Simulation summary

Crystal & Case & Theory & Remark & ΔE‡ relative to the separated reactants [eV] & Transition-state energy relative to the adsorbed state [eV] & ΔE, separated reactants → adsorbed products [eV] \\
\hline
amorphous SiO2 with 4.1 OH per nm² & reaction O-H* + MoO2Cl2 → O-MoO2Cl* + HCl at a full inhibitor layer of 1,3-dimethylimidazol-2-ylidene (bound by IMe + H* → C5H9N2*; 0.7 per nm²), 1.45 nm² cell & optB88-vdW//r2SCAN+rVV10 & not checked against measurements; one patch of a glass that a learned potential made; the slab has a lower form & -0.28 & 1.14 & -0.43 \\